First-principles data

Pt on Zn's site in wurtzite ZnO (space group P63mc) (charge +1, spin 1/2, about Cs symmetry, nucleus: Zn with 4 O at 1.96 to 1.97 Å, 3.51 Å from the atom with the most spin, mean of 2 alike) was studied in PBEsol on HSE06 geometries, where its quadrupole coupling eQVzz/h of ⁶⁷Zn equals 3.70 MHz and its net spin on the atom (in its Voronoi cell) equals 0.011 electrons.
Within DFT-HSE06, a defect pair of a vacancy on the indium sublattice and hydrogen in an interstitial position in InGaZnO<sub>4</sub> (space group P2/m) (Ga and Zn ordered in rows, charge -1, spin 1/2, on the In site with 6 O at a mean 2.19 Å, about Cs symmetry, nucleus: Zn with 5 O at 1.97 to 2.20 Å, 2.02 Å from the atom with the most spin) is found to have a quadrupole coupling eQVzz/h of ⁶⁷Zn of -7.80 MHz, a field-gradient asymmetry η of 0.52, a net spin on the atom (in its Voronoi cell) of 0.007 electrons, a net s spin on the atom (in its PAW sphere) of -0.004 electrons, a net p spin on the atom (in its PAW sphere) of -0.004 electrons and a net d spin on the atom (in its PAW sphere) of 0.015 electrons.